Relaxed structures from a DFT study of Ti(CH3)2Cp2 adsorbed on Si-terminated C54-TiSi2(111) precovered with 3.9 N(CH3)2 per nm²

They can include metastable forms and reference structures, such as a clean host or a free molecule. Learned potentials proposed many of the starting structures, and made any amorphous part.

A slab (C26H58N7Si64Ti33), relaxed in rev-vdW-DF2 with the first 40 atoms held:
188
Lattice="13.9682 0 0 -5.9337 13.0041 0 0 0 30" pbc="T T F"
Si 10.981 0.555 6
Si 1.509 2.181 6
Si 6.006 3.806 6
Si 10.502 5.432 6
Si 1.03 7.057 6
Si 5.526 8.683 6
Si -3.946 10.308 6
Si 0.551 11.934 6
Si 8.08 1.548 6.934
Si -1.392 3.174 6.934
Si 3.104 4.799 6.934
Si 7.601 6.425 6.934
Si -1.871 8.05 6.934
Si 2.625 9.676 6.934
Si 7.122 11.301 6.934
Si -2.35 12.927 6.934
Ti 13.449 0.798 7.256
Ti 3.977 2.423 7.256
Ti 8.473 4.049 7.256
Ti -0.999 5.674 7.256
Ti 3.498 7.3 7.256
Ti 7.994 8.925 7.256
Ti -1.478 10.551 7.256
Ti 3.019 12.176 7.256
Ti 6.051 0.165 8.19
Ti 10.548 1.791 8.19
Ti 1.076 3.416 8.19
Ti 5.572 5.042 8.19
Ti 10.068 6.667 8.19
Ti 0.597 8.293 8.19
Ti 5.093 9.918 8.19
Ti -4.379 11.544 8.19
Si 1.948 1.04 8.512
Si 6.445 2.666 8.512
Si 10.941 4.291 8.512
Si 1.469 5.917 8.512
Si 5.965 7.542 8.512
Si -3.506 9.168 8.512
Si 0.99 10.793 8.512
Si 5.486 12.419 8.512
Si 8.487 0.459 9.445
Si 12.989 2.073 9.447
Si 3.52 3.709 9.445
Si -1.435 6.943 9.439
Si 3.032 8.577 9.434
Si 7.508 10.205 9.425
Si -1.948 11.837 9.436
Si 8.027 5.326 9.451
Si 4.331 1.306 9.729
Si 8.838 2.924 9.731
Si -0.626 4.533 9.711
Si 3.863 6.179 9.719
Si 8.345 7.797 9.682
Si -1.125 9.423 9.734
Si 7.875 12.677 9.737
Si 3.384 11.048 9.755
Si 10.947 0.671 10.576
Si 1.47 2.315 10.592
Si 5.961 3.943 10.581
Si 10.425 5.504 10.554
Si 0.975 7.152 10.583
Si 5.415 8.765 10.608
Si -3.994 10.408 10.577
Si 0.529 12.052 10.569
Ti 6.809 1.546 11.136
Ti 11.314 3.151 11.119
Ti 1.859 4.796 11.121
Ti 6.347 6.422 11.1
Ti -3.128 7.995 11.074
Ti 1.352 9.637 11.101
Ti 5.842 11.257 11.121
Ti -3.629 12.903 11.111
Ti 7.819 8.969 11.834
Ti 8.414 4.149 11.947
Ti -1.036 5.729 11.867
Ti 3.368 7.357 11.904
Ti 13.386 0.832 12.024
Ti 3.926 2.499 12.003
Ti -1.618 10.544 12.022
Ti 2.908 12.215 12.026
Si 4.778 0.071 12.12
Si 8.339 11.44 12.139
Si 9.3 1.749 12.168
Si -0.149 3.38 12.209
Si 4.339 5.042 12.216
Si 8.761 6.67 12.169
Si -0.634 8.184 12.159
Si 3.824 9.82 12.217
Si 11.027 0.128 12.922
Si 1.623 1.733 12.945
Si 6.127 3.428 12.937
Si 10.659 5.338 12.926
Si -3.975 9.727 12.898
Si 0.555 11.438 12.905
Si 1.143 6.813 13.208
Si 5.709 8.704 13.274
N 12.315 0.623 14.102
N 2.887 2.417 14.082
N 7.356 4.173 14.065
H 6.336 6.043 14.092
N -2.711 10.174 14.118
N 1.789 11.928 14.13
H 1.9 4.299 14.173
H 7.024 0.905 14.318
H 11.688 2.65 14.263
H -2.181 8.13 14.377
H -3.433 12.136 14.389
H 3.995 0.664 14.539
H 2.312 9.897 14.462
H 6.868 11.587 14.481
H 8.489 2.451 14.571
C 6.966 5.422 14.739
C 2.516 3.645 14.8
H -1.108 6.074 14.836
C 7.441 0.108 14.946
C 12.098 1.849 14.892
N 0.938 6.555 14.941
H 7.974 8.698 14.917
C 3.607 1.557 15.036
C 8.119 3.37 15.032
H 7.87 5.997 15.004
N 5.87 8.723 15.028
C -2.215 9.064 14.954
C 2.268 10.848 15.01
C -2.992 11.325 14.981
C 6.85 12.554 15.004
H 3.43 4.193 15.088
H -0.908 2.195 15.311
H 2.984 6.773 15.332
H -1.193 9.289 15.311
H 8.373 0.462 15.418
H 4.469 2.121 15.437
H 8.998 3.953 15.359
H 3.279 11.094 15.377
H -2.055 11.678 15.445
H 7.872 12.785 15.353
H 3.828 8.712 15.475
C -0.294 6.143 15.574
H 11.403 1.657 15.73
H 1.949 3.395 15.718
H 6.402 5.199 15.668
C 7.174 8.783 15.669
H 0.781 12.873 15.75
H -2.882 8.919 15.823
H -3.698 11.048 15.789
H 2.956 1.262 15.883
H 7.508 3.121 15.925
C 2.034 6.683 15.877
H 1.592 10.725 15.88
H 6.184 12.471 15.885
H -0.188 5.144 16.049
C 4.793 8.727 15.991
H 7.312 9.741 16.213
H 10.453 6.193 16.288
H -0.6 6.855 16.37
H 7.297 7.966 16.406
H 2.099 5.798 16.541
H 1.919 7.573 16.532
H 4.833 9.629 16.636
H 4.845 7.844 16.661
H 11.649 4.071 16.828
C 10.11 6.485 17.28
H 10.04 3.528 17.363
H 8.29 5.222 17.569
C 11.058 3.765 17.708
C 8.964 5.987 17.946
H -2.321 7.971 17.926
H 11.512 2.853 18.126
C -3.225 7.41 18.143
H -0.274 4.207 18.434
H -0.437 6.857 18.845
Ti 10.909 5.296 19.232
C 8.881 6.607 19.215
C -0.723 4.691 19.297
C 9.984 7.484 19.344
C -0.826 6.087 19.504
H 8.643 3.885 19.835
H 8.117 6.425 19.965
H 10.199 8.117 20.201
C -1.338 4.041 20.392
C 9.54 4.113 20.432
H 12.497 2.968 20.501
H 10.028 3.168 20.715
C -1.504 6.297 20.738
H -1.728 7.259 21.188
C -1.816 5.03 21.284
H 9.212 4.614 21.358
H 11.614 4.847 22.209

A slab (C26H58N7Si64Ti33), relaxed in rev-vdW-DF2 with the first 40 atoms held:
188
Lattice="13.9682 0 0 -5.9337 13.0041 0 0 0 30" pbc="T T F"
Si 10.981 0.555 6
Si 1.509 2.181 6
Si 6.006 3.806 6
Si 10.502 5.432 6
Si 1.03 7.057 6
Si 5.526 8.683 6
Si -3.946 10.308 6
Si 0.551 11.934 6
Si 8.08 1.548 6.934
Si -1.392 3.174 6.934
Si 3.104 4.799 6.934
Si 7.601 6.425 6.934
Si -1.871 8.05 6.934
Si 2.625 9.676 6.934
Si 7.122 11.301 6.934
Si -2.35 12.927 6.934
Ti 13.449 0.798 7.256
Ti 3.977 2.423 7.256
Ti 8.473 4.049 7.256
Ti -0.999 5.674 7.256
Ti 3.498 7.3 7.256
Ti 7.994 8.925 7.256
Ti -1.478 10.551 7.256
Ti 3.019 12.176 7.256
Ti 6.051 0.165 8.19
Ti 10.548 1.791 8.19
Ti 1.076 3.416 8.19
Ti 5.572 5.042 8.19
Ti 10.068 6.667 8.19
Ti 0.597 8.293 8.19
Ti 5.093 9.918 8.19
Ti -4.379 11.544 8.19
Si 1.948 1.04 8.512
Si 6.445 2.666 8.512
Si 10.941 4.291 8.512
Si 1.469 5.917 8.512
Si 5.965 7.542 8.512
Si -3.506 9.168 8.512
Si 0.99 10.793 8.512
Si 5.486 12.419 8.512
Si 8.486 0.459 9.445
Si 12.988 2.073 9.448
Si 3.52 3.709 9.445
Si -1.435 6.943 9.44
Si 3.033 8.578 9.433
Si 7.508 10.206 9.426
Si -1.948 11.836 9.437
Si 8.027 5.326 9.452
Si 4.331 1.306 9.729
Si 8.838 2.925 9.732
Si -0.626 4.534 9.712
Si 3.863 6.178 9.717
Si 8.345 7.797 9.682
Si -1.125 9.423 9.735
Si 7.875 12.678 9.738
Si 3.384 11.049 9.756
Si 10.945 0.671 10.576
Si 1.47 2.315 10.594
Si 5.962 3.943 10.58
Si 10.426 5.505 10.553
Si 0.975 7.152 10.58
Si 5.416 8.767 10.606
Si -3.997 10.409 10.574
Si 0.531 12.052 10.57
Ti 6.807 1.545 11.135
Ti 11.314 3.151 11.121
Ti 1.859 4.797 11.12
Ti 6.347 6.422 11.101
Ti -3.129 7.996 11.074
Ti 1.354 9.636 11.1
Ti 5.843 11.259 11.125
Ti -3.629 12.902 11.113
Ti 7.821 8.969 11.833
Ti -1.034 5.73 11.869
Ti 3.374 7.36 11.898
Ti 13.385 0.835 12.026
Ti 3.925 2.498 12.001
Ti 8.414 4.149 11.952
Ti -1.618 10.541 12.024
Ti 2.906 12.215 12.028
Si 4.778 0.069 12.12
Si 8.337 11.442 12.142
Si 9.297 1.749 12.169
Si -0.147 3.381 12.211
Si 4.336 5.043 12.215
Si 8.762 6.671 12.173
Si -0.634 8.185 12.161
Si 3.824 9.822 12.216
Si 11.025 0.134 12.923
Si 1.622 1.733 12.947
Si 6.121 3.431 12.935
Si 10.66 5.34 12.924
Si -3.976 9.737 12.893
Si 0.554 11.432 12.906
Si 1.155 6.818 13.194
Si 5.71 8.706 13.268
N 12.307 0.632 14.113
N 2.89 2.413 14.081
N 7.35 4.162 14.063
H 6.351 6.043 14.1
N -2.719 10.162 14.129
N 1.785 11.918 14.132
H 1.912 4.301 14.177
H 7.009 0.891 14.326
H 11.677 2.658 14.265
H -2.2 8.114 14.373
H -3.428 12.127 14.403
H 3.99 0.654 14.537
H 2.314 9.889 14.458
H 6.867 11.599 14.49
H 8.471 2.43 14.562
C 6.969 5.41 14.747
C 2.526 3.643 14.802
H -1.07 6.071 14.845
C 12.086 1.859 14.898
N 0.974 6.568 14.927
H 7.981 8.706 14.897
C 7.429 0.094 14.952
C 3.608 1.55 15.034
C 8.086 3.336 15.038
H 7.88 5.966 15.025
N 5.88 8.733 15.026
C -2.242 9.042 14.959
C 2.264 10.837 15.01
C -2.993 11.313 14.995
C 6.843 12.565 15.015
H 3.444 4.185 15.088
H -0.921 2.205 15.321
H 3.023 6.797 15.294
H -1.229 9.26 15.345
H 8.358 0.452 15.427
H 4.474 2.11 15.432
H 8.945 3.914 15.413
H 3.272 11.086 15.382
H 7.862 12.8 15.369
H 3.842 8.739 15.489
H -2.055 11.659 15.463
C -0.238 6.114 15.568
H 11.383 1.666 15.731
H 1.96 3.394 15.722
H 6.4 5.183 15.671
C 7.186 8.784 15.656
H -2.929 8.894 15.816
H -3.703 11.04 15.801
H 0.769 12.853 15.753
H 2.958 1.26 15.883
H 7.446 3.064 15.902
C 2.081 6.694 15.851
H 1.585 10.708 15.877
H 6.173 12.476 15.893
H -0.105 5.095 15.989
C 4.81 8.745 15.997
H 7.331 9.733 16.213
H 10.493 6.554 16.37
H -0.529 6.779 16.407
H 7.31 7.953 16.38
H 11.859 4.244 16.535
H 2.162 5.803 16.503
H 1.966 7.575 16.517
H 4.863 9.646 16.643
H 4.858 7.861 16.666
C 10.242 5.708 17.006
C 10.949 4.485 17.077
H -2.099 8.077 17.671
C 9.127 5.62 17.887
C 10.274 3.642 17.993
H 8.378 6.39 18.052
H 10.597 2.652 18.304
H -0.334 4.8 18.337
C 9.146 4.338 18.488
C -2.24 7.791 18.708
H -1.185 3.412 19.059
H 9.558 8.223 19.065
H 8.436 3.964 19.219
C -0.989 4.49 19.168
Ti 11.092 5.561 19.235
H -0.199 7.112 19.31
C -3.456 7.867 19.444
C -1.236 7.297 19.576
H -0.445 4.66 20.11
H 10.408 3.445 20.827
C -1.829 7.056 20.836
C -3.198 7.411 20.758
C 10.432 4.527 21.025
H 9.43 4.831 21.369
H 10.042 7.319 21.559
H -1.332 6.625 21.701
H 11.142 4.723 21.842

A slab (C26H58N7Si64Ti33), relaxed in rev-vdW-DF2 with the first 40 atoms held:
188
Lattice="13.9682 0 0 -5.9337 13.0041 0 0 0 30" pbc="T T F"
Si 10.981 0.555 6
Si 1.509 2.181 6
Si 6.006 3.806 6
Si 10.502 5.432 6
Si 1.03 7.057 6
Si 5.526 8.683 6
Si -3.946 10.308 6
Si 0.551 11.934 6
Si 8.08 1.548 6.934
Si -1.392 3.174 6.934
Si 3.104 4.799 6.934
Si 7.601 6.425 6.934
Si -1.871 8.05 6.934
Si 2.625 9.676 6.934
Si 7.122 11.301 6.934
Si -2.35 12.927 6.934
Ti 13.449 0.798 7.256
Ti 3.977 2.423 7.256
Ti 8.473 4.049 7.256
Ti -0.999 5.674 7.256
Ti 3.498 7.3 7.256
Ti 7.994 8.925 7.256
Ti -1.478 10.551 7.256
Ti 3.019 12.176 7.256
Ti 6.051 0.165 8.19
Ti 10.548 1.791 8.19
Ti 1.076 3.416 8.19
Ti 5.572 5.042 8.19
Ti 10.068 6.667 8.19
Ti 0.597 8.293 8.19
Ti 5.093 9.918 8.19
Ti -4.379 11.544 8.19
Si 1.948 1.04 8.512
Si 6.445 2.666 8.512
Si 10.941 4.291 8.512
Si 1.469 5.917 8.512
Si 5.965 7.542 8.512
Si -3.506 9.168 8.512
Si 0.99 10.793 8.512
Si 5.486 12.419 8.512
Si 8.486 0.459 9.446
Si 12.988 2.073 9.448
Si 3.52 3.709 9.445
Si -1.435 6.943 9.439
Si 3.033 8.578 9.433
Si 7.508 10.206 9.425
Si -1.948 11.836 9.437
Si 8.027 5.326 9.452
Si 4.331 1.306 9.729
Si 8.839 2.925 9.733
Si -0.626 4.533 9.712
Si 3.863 6.177 9.716
Si 8.346 7.797 9.682
Si -1.124 9.423 9.736
Si 7.875 12.678 9.738
Si 3.384 11.049 9.756
Si 10.945 0.671 10.576
Si 1.47 2.315 10.594
Si 5.962 3.943 10.58
Si 10.427 5.505 10.554
Si 0.976 7.153 10.579
Si 5.416 8.767 10.606
Si -3.995 10.408 10.576
Si 0.53 12.052 10.57
Ti 6.807 1.546 11.136
Ti 11.314 3.15 11.121
Ti 1.859 4.797 11.12
Ti 6.347 6.423 11.101
Ti -3.128 7.996 11.075
Ti 1.354 9.636 11.101
Ti 5.843 11.258 11.123
Ti -3.629 12.902 11.113
Ti 7.822 8.969 11.833
Ti -1.034 5.73 11.869
Ti 3.376 7.361 11.896
Ti 13.386 0.832 12.026
Ti 3.925 2.499 12.001
Ti 8.414 4.149 11.953
Ti -1.619 10.541 12.025
Ti 2.906 12.215 12.028
Si 4.777 0.07 12.12
Si 8.341 11.44 12.141
Si 9.298 1.749 12.171
Si -0.148 3.38 12.212
Si 4.335 5.044 12.215
Si 8.763 6.67 12.172
Si -0.635 8.185 12.16
Si 3.825 9.823 12.216
Si 11.026 0.13 12.921
Si 1.622 1.732 12.947
Si 6.12 3.433 12.935
Si 10.66 5.338 12.925
Si -3.973 9.731 12.899
Si 0.553 11.434 12.905
Si 1.157 6.821 13.189
Si 5.711 8.706 13.268
N 12.312 0.618 14.111
N 2.889 2.414 14.081
N 7.348 4.166 14.063
H 6.354 6.051 14.097
N -2.716 10.16 14.134
N 1.784 11.922 14.132
H 1.908 4.3 14.177
H 7.01 0.896 14.324
H 11.691 2.644 14.272
H -2.19 8.114 14.383
H -3.429 12.124 14.405
H 3.988 0.655 14.537
H 2.312 9.893 14.46
H 6.863 11.581 14.481
H 8.473 2.438 14.565
C 6.967 5.415 14.746
C 2.522 3.643 14.803
H -1.065 6.071 14.831
C 12.096 1.84 14.902
N 0.977 6.571 14.921
H 7.981 8.693 14.897
C 7.429 0.099 14.951
C 3.607 1.551 15.035
C 8.084 3.343 15.038
H 7.879 5.967 15.029
N 5.88 8.734 15.025
C -2.224 9.046 14.964
C 2.262 10.842 15.011
C -2.99 11.312 14.998
C 6.844 12.544 15.008
H 3.439 4.186 15.089
H -0.911 2.179 15.329
H 3.024 6.805 15.292
H -1.205 9.266 15.331
H 8.359 0.457 15.425
H 4.472 2.111 15.433
H 8.941 3.925 15.413
H 3.27 11.091 15.384
H 7.865 12.774 15.363
H 3.842 8.751 15.488
H -2.052 11.663 15.462
C -0.238 6.118 15.558
H 11.391 1.644 15.733
H 1.957 3.393 15.722
H 6.393 5.189 15.667
C 7.187 8.778 15.655
C 2.081 6.7 15.848
H -2.896 8.9 15.835
H -3.697 11.04 15.807
H 0.769 12.859 15.752
H 2.956 1.261 15.884
H 7.444 3.072 15.902
H 1.582 10.713 15.877
H 6.175 12.456 15.887
H -0.107 5.101 15.984
C 4.81 8.755 15.996
H 7.337 9.728 16.21
H 10.763 6.537 16.389
H -0.533 6.786 16.392
H 7.305 7.948 16.381
H 11.835 4.079 16.455
H 2.163 5.809 16.501
H 1.963 7.582 16.512
H 4.867 9.659 16.637
H 4.855 7.874 16.669
C 10.969 4.407 17.021
C 10.418 5.71 17.004
H -2.022 8.033 17.828
C 10.209 3.622 17.921
C 9.312 5.728 17.899
H -0.26 4.452 18.148
H 8.667 6.579 18.102
H 10.412 2.59 18.195
C 9.182 4.434 18.459
H -1.202 3.094 18.812
C -2.016 7.623 18.834
C -0.907 4.141 18.984
H 0.051 6.797 19.02
H 8.443 4.127 19.193
Ti 11.281 5.366 19.208
C -0.92 6.991 19.467
H 9.886 8.075 19.576
C -3.101 7.645 19.755
H -0.313 4.197 19.909
H 10.465 3.199 20.666
C -1.324 6.622 20.772
C 10.604 4.255 20.945
C -2.666 7.031 20.953
H 9.653 4.621 21.366
H -0.725 6.069 21.491
H 11.368 4.316 21.735
H 10.704 6.877 21.846

A slab (C26H58N7Si64Ti33), relaxed in rev-vdW-DF2 with the first 40 atoms held:
188
Lattice="13.9682 0 0 -5.9337 13.0041 0 0 0 30" pbc="T T F"
Si 10.981 0.555 6
Si 1.509 2.181 6
Si 6.006 3.806 6
Si 10.502 5.432 6
Si 1.03 7.057 6
Si 5.526 8.683 6
Si -3.946 10.308 6
Si 0.551 11.934 6
Si 8.08 1.548 6.934
Si -1.392 3.174 6.934
Si 3.104 4.799 6.934
Si 7.601 6.425 6.934
Si -1.871 8.05 6.934
Si 2.625 9.676 6.934
Si 7.122 11.301 6.934
Si -2.35 12.927 6.934
Ti 13.449 0.798 7.256
Ti 3.977 2.423 7.256
Ti 8.473 4.049 7.256
Ti -0.999 5.674 7.256
Ti 3.498 7.3 7.256
Ti 7.994 8.925 7.256
Ti -1.478 10.551 7.256
Ti 3.019 12.176 7.256
Ti 6.051 0.165 8.19
Ti 10.548 1.791 8.19
Ti 1.076 3.416 8.19
Ti 5.572 5.042 8.19
Ti 10.068 6.667 8.19
Ti 0.597 8.293 8.19
Ti 5.093 9.918 8.19
Ti -4.379 11.544 8.19
Si 1.948 1.04 8.512
Si 6.445 2.666 8.512
Si 10.941 4.291 8.512
Si 1.469 5.917 8.512
Si 5.965 7.542 8.512
Si -3.506 9.168 8.512
Si 0.99 10.793 8.512
Si 5.486 12.419 8.512
Si 8.486 0.46 9.446
Si 12.988 2.072 9.448
Si 3.522 3.709 9.444
Si -1.435 6.943 9.438
Si 3.032 8.579 9.434
Si 7.507 10.206 9.426
Si -1.949 11.836 9.436
Si 8.027 5.327 9.452
Si 4.331 1.304 9.727
Si 8.838 2.925 9.732
Si -0.627 4.533 9.709
Si 3.863 6.18 9.719
Si 8.345 7.798 9.682
Si -1.125 9.423 9.734
Si 7.875 12.677 9.739
Si 3.384 11.05 9.756
Si 10.943 0.67 10.578
Si 1.471 2.316 10.588
Si 5.961 3.943 10.58
Si 10.425 5.504 10.55
Si 0.976 7.152 10.583
Si 5.413 8.767 10.607
Si -3.997 10.407 10.58
Si 0.53 12.054 10.57
Ti 6.808 1.548 11.138
Ti 11.314 3.151 11.119
Ti 1.859 4.797 11.118
Ti 6.347 6.422 11.101
Ti -3.129 7.994 11.071
Ti 1.352 9.638 11.101
Ti 5.842 11.26 11.126
Ti -3.629 12.903 11.11
Ti 7.817 8.971 11.834
Ti -1.036 5.729 11.865
Ti 3.367 7.359 11.904
Ti 13.386 0.833 12.026
Ti 3.931 2.501 11.994
Ti 8.416 4.151 11.951
Ti -1.62 10.54 12.025
Ti 2.907 12.218 12.028
Si 4.777 0.07 12.12
Si 8.342 11.44 12.147
Si 9.297 1.752 12.174
Si -0.149 3.381 12.205
Si 4.34 5.045 12.212
Si 8.76 6.674 12.17
Si -0.634 8.183 12.157
Si 3.822 9.823 12.218
Si 11.026 0.137 12.927
Si 1.622 1.738 12.936
Si 6.129 3.442 12.938
Si 10.659 5.344 12.919
Si -3.975 9.718 12.902
Si 0.553 11.435 12.906
Si 1.139 6.813 13.211
Si 5.705 8.707 13.272
N 12.307 0.642 14.113
N 2.897 2.429 14.057
N 7.358 4.173 14.078
H 1.944 4.33 14.133
H 6.359 6.055 14.104
N -2.71 10.148 14.125
N 1.783 11.925 14.133
H 7.008 0.899 14.326
H 11.674 2.667 14.256
H -2.183 8.103 14.378
H -3.437 12.109 14.404
H 3.957 0.652 14.531
H 2.308 9.895 14.462
H 6.86 11.609 14.498
H 8.483 2.447 14.581
C 2.534 3.662 14.771
C 6.971 5.421 14.756
C 12.102 1.878 14.889
H -1.104 6.062 14.854
N 0.942 6.549 14.941
H 7.967 8.772 14.914
C 7.427 0.102 14.953
C 3.61 1.569 15.014
H 7.879 5.982 15.039
N 5.865 8.744 15.027
C -2.204 9.037 14.955
C 2.262 10.845 15.012
C -2.979 11.301 14.989
C 6.847 12.578 15.018
C 8.095 3.353 15.054
H 3.453 4.192 15.079
H -0.897 2.237 15.278
H 2.991 6.766 15.315
H -1.176 9.26 15.294
H 8.356 0.458 15.428
H 4.501 2.112 15.38
H 8.957 3.936 15.424
H 3.272 11.091 15.38
H -2.03 11.659 15.426
H 7.87 12.805 15.364
H 3.823 8.711 15.473
C -0.286 6.131 15.587
H 11.424 1.692 15.745
H 1.939 3.422 15.673
H 6.392 5.198 15.675
C 7.166 8.826 15.668
H -2.852 8.893 15.841
H -3.663 11.027 15.815
H 0.767 12.862 15.755
H 2.967 1.32 15.88
H 7.457 3.082 15.92
C 2.046 6.685 15.868
H 1.585 10.719 15.881
H 6.186 12.498 15.903
C 4.787 8.725 15.99
H -0.171 5.133 16.059
H 7.282 9.775 16.23
H -0.585 6.84 16.386
H 7.307 7.997 16.39
H 2.111 5.808 16.541
H 1.936 7.58 16.515
H 4.842 7.831 16.645
H 4.821 9.616 16.65
H 1.584 0.042 17.148
H 0.567 2.333 17.342
H -1.783 12.817 17.376
H 4.691 2.415 17.829
H 2.763 3.793 17.913
C -4.466 12.803 18.217
C 4.314 0.273 18.346
C 0.901 2.63 18.333
H -4.053 11.795 18.38
H -5.545 12.786 18.437
C 4.581 1.642 18.586
C 2.062 3.382 18.634
Ti 2.438 1.214 19.549
C 0.264 2.303 19.554
C -1.67 12.616 19.595
H -0.625 1.687 19.661
H -1.91 11.567 19.75
C 4.701 1.823 19.992
C 2.138 3.521 20.048
H 4.922 2.757 20.5
C 4.508 0.565 20.611
C 1.022 2.858 20.611
H 2.904 4.06 20.598
H 0.649 0.148 21.325
C 1.749 0.182 21.33
H -3.795 12.157 21.326
H 4.519 0.37 21.68
H 0.798 2.77 21.67
H 2.068 0.659 22.271
